When a (01-15) slab of delafossite cuprous chromite (terminated by a half-occupied layer of Cu, with CrO₂ beneath) is calculated with r2SCAN+U, the moment within spheres of topmost atoms (Cr) is 2.36 μB.
When a (011) slab of Ag₂VO(P₂O₇) in No. 14 (terminated by Ag (out of Ag₂O), with a half-occupied layer of O, a half-occupied layer of O, AgO (out of Ag₂O) and O beneath) is calculated with r2SCAN+U, the moment within spheres of topmost atoms (V) is 0.74 μB.
We ran r2SCAN+U on the (001) surface of NiAu2F8 in P21/c (ending in F over F and Au) and found that its moment within spheres of topmost atoms (Ni) is 1.72 μB.
When a (010) slab of RbAuUSe₃ (rubidium gold uranium selenide) in No. 63 (terminated by a half-occupied layer of Rb, with 2 Se beneath) is calculated with r2SCAN+rVV10, the moment within spheres of topmost atoms (U) is 2.02 μB.